compound, system, theory, remark, lattice constant a [Å], lattice constant c [Å]
"GaN (wurtzite), Zn content 8.33% and Zr content 8.33% of cation sites", "(0001) film, -2% epitaxial strain, one Ga40Zn4Zr4N48 SQS supercell", DFT (PBEsol), not checked against measurements, 3.162, 5.270
"AlN (wurtzite), Ca content 16.7% and Zr content 16.7% of cation sites", "(0001) film, -3% epitaxial strain, one Al32Ca8Zr8N48 SQS supercell", r2SCAN+rVV10, not checked against measurements, 3.206, 5.302